formula  system  theory  remark  Ga-Cl separation at the saddle point (bond formed in the reaction) [Å]  Cl-Cl distance at the transition state, a bond that the reaction breaks [Å]  lower bound on the magnitude of the transition-state imaginary frequency [cm^-1]
clean (10-10) surface of GaN  etch step *GaCl + Cl2(g) → *GaCl-Cl + Cl (on 1 N), where Cl is shared with Ga (Cl2 splitting its Cl-Cl bond; once the site has reacted with 1 Cl2), in-plane supercell area: 0.99 nm2  r²SCAN+rVV10  the saddle covers only a later part of the step  2.50  3.47  51